[r2SCAN] zincblende Sn0.5Ge0.5, +4.5% biaxial strain in the (001) plane: DOS near EF (about ±0.2 eV) = 0.048 states/eV per atom, E_strain = 30.90 meV atom⁻¹, half-trace of the in-plane stress tensor (compression negative) = 3.536 GPa
[r2SCAN] Mo2Ga (#139): DOS near EF (about ±0.2 eV) = 0.800 states/eV per atom, mean carrier speed at the Fermi energy = 3.623 10⁵ m/s, direction-averaged Drude plasma frequency = 5.108 eV, Drude plasma frequency for light polarized in the basal plane = 4.857 eV, c-axis unscreened plasma energy = 5.574 eV, product of resistivity and electron mean free path, averaged over directions = 9.276 10⁻¹⁶ Ω m²
[AM05] TaW5Nb2 (#139): DOS near EF (about ±0.2 eV) = 0.449 states/eV per atom
[r2SCAN] Mo (#70): DOS near EF (about ±0.2 eV) = 0.691 states/eV per atom, mean carrier speed at the Fermi energy = 5.209 10⁵ m/s
[PBEsol] Y3PdZn2 (P-3m1): DOS near EF (about ±0.2 eV) = 0.572 states/eV per atom, isotropic shear modulus μ (Hill approximation) = 36.40 GPa, polycrystalline Young's modulus (Hill) = 94.47 GPa, elastic stiffness coefficient c11 = 130.6 GPa, elastic stiffness coefficient c12 = 56.56 GPa, elastic stiffness coefficient c13 = 47.57 GPa
[HSE06] Ti2Ru5Ir (Amm2): DOS near EF (about ±0.2 eV) = 0.668 states/eV per atom
[PBEsol] Ag5Sn (#5), -2% biaxial strain in the (100) plane: DOS near EF (about ±0.2 eV) = 0.268 states/eV per atom, half-trace of the in-plane stress tensor (compression negative) = -2.640 GPa
[LDA] CdCu6In (P-6m2) (remark: doubtful): DOS near EF (about ±0.2 eV) = 0.303 states/eV per atom
[MS-PBEl] TiTaNb2 (#47): DOS near EF (about ±0.2 eV) = 1.596 states/eV per atom, mean carrier speed at the Fermi energy = 4.060 10⁵ m/s
[v2-sregTM] PtCu5 (#189): DOS near EF (about ±0.2 eV) = 0.358 states/eV per atom
[N12] RhSn2 (#225), -1% biaxial strain in the (001) plane: DOS near EF (about ±0.2 eV) = 0.380 states/eV per atom, mean carrier speed at the Fermi energy = 8.434 10⁵ m/s, E_strain = 2.023 meV atom⁻¹, half-trace of the in-plane stress tensor (compression negative) = -1.536 GPa
[vdW-DF] YAu5 (#123): DOS near EF (about ±0.2 eV) = 0.339 states/eV per atom
[LDA] BaZnSi3 (#119): DOS near EF (about ±0.2 eV) = 0.358 states/eV per atom
[r2SCAN] Fe5Ga (#12), +2.4% uniaxial strain along [010]: DOS near EF (about ±0.2 eV) = 0.499 states/eV per atom, spin polarisation of the electronic states near the Fermi level = -24.37 %, highest spin moment of any atom = 2.748 μ_B, E_strain = 5.175 meV atom⁻¹, uniaxial stress (tension positive) = 5.572 GPa
[r2SCAN+rVV10] VCrB2 (#38), at 5 GPa: DOS near EF (about ±0.2 eV) = 0.507 states/eV per atom, mean carrier speed at the Fermi energy = 3.751 10⁵ m/s
[HSE06] SrCa2LaRh (#123), on the lattice of SrCa2LaNi: DOS near EF (about ±0.2 eV) = 0.752 states/eV per atom
[BEEF-vdW] Sr2PtAl (#160), -1% uniaxial strain along [11-20]: DOS near EF (about ±0.2 eV) = 0.847 states/eV per atom, mean carrier speed at the Fermi energy = 4.080 10⁵ m/s, E_strain = 0.280 meV atom⁻¹, uniaxial stress (tension positive) = -0.205 GPa
[PBEsol+SOC] Ni2AuAg (#225): DOS near EF (about ±0.2 eV) = 1.377 states/eV per atom, highest spin moment of any atom = 0.204 μ_B, magnitude of the largest atomic orbital magnetic moment = 0.025 μ_B
[r2SCAN] Ir7Rh2 (#162): DOS near EF (about ±0.2 eV) = 0.961 states/eV per atom
[r2SCAN] Cu2PtNi (#47), on the lattice of Ru2PtNi: DOS near EF (about ±0.2 eV) = 0.724 states/eV per atom, mean carrier speed at the Fermi energy = 3.899 10⁵ m/s, spin polarisation of the electronic states near the Fermi level = -46.60 %, highest spin moment of any atom = 0.832 μ_B
[rVV10] Ge2Se3 (R-3m): DOS near EF (about ±0.2 eV) = 0.533 states/eV per atom
[rVV10] Ca2Rh3Li (#166): DOS near EF (about ±0.2 eV) = 0.878 states/eV per atom, spin polarisation of the electronic states near the Fermi level = -40.07 %, highest spin moment of any atom = 0.279 μ_B
[HSE06] HfCr2N (#129), on the lattice of HfV2N: DOS near EF (about ±0.2 eV) = 0.423 states/eV per atom
[SG4] MgYPdCu (#216): DOS near EF (about ±0.2 eV) = 0.624 states/eV per atom, mean carrier speed at the Fermi energy = 5.906 10⁵ m/s, direction-averaged Drude plasma frequency = 5.980 eV, product of resistivity and electron mean free path, averaged over directions = 9.337 10⁻¹⁶ Ω m²